Simulation summary

crystal, space group, case, theory, average volume per atom [Å3/atom]
YScSi₂O₇, C2, +1% biaxial strain in the (010) plane, PBEsol, 12.2